Simulation summary

La2TiN2TeS [I4mm]
functional: HSE06 hybrid DFT
mixing enthalpy with respect to I4/mmm La2TiN2S2 and I4/mmm La2TiN2Te2: 7.205 meV/atom